GdLa2O3 (space group P-3m1, #164) by r2SCAN, with independent particles → k (film, λ = 248 nm) 0.37, thin-film refractive index (n) at λ = 248 nm 1.60
ScWO4 (space group P2/c) by r2SCAN+U with the gap of HSE06, with independent particles → k (film, λ = 248 nm) 0.80, thin-film refractive index (n) at λ = 248 nm 2.92
HgCuAgSiS4 (space group Pc, #7) by r2SCAN+rVV10 with the gap of HSE06, with independent particles → k (film, λ = 248 nm) 1.22, thin-film refractive index (n) at λ = 248 nm 3.00
VMg3O4 (space group I4/mmm, #139) by r2SCAN+U with the gap of HSE06, with independent particles → k (film, λ = 248 nm) 0.34, thin-film refractive index (n) at λ = 248 nm 2.25
InPd2Th2 (space group P4/mbm, #127) by r2SCAN, with independent particles → k (film, λ = 248 nm) 2.27, thin-film refractive index (n) at λ = 248 nm 2.17
Bi3Pd2Sr3 (space group Cmcm, #63) by r2SCAN+rVV10, with independent particles → k (film, λ = 248 nm) 1.93, thin-film refractive index (n) at λ = 248 nm 1.77
L10 CuNi by r2SCAN, with independent particles → k (film, λ = 248 nm) 1.59, thin-film refractive index (n) at λ = 248 nm 1.85
A-site-ordered perovskite Fe4Cu3NdO12 by r2SCAN+U with the gap of HSE06, with independent particles → k (film, λ = 248 nm) 1.61, thin-film refractive index (n) at λ = 248 nm 2.75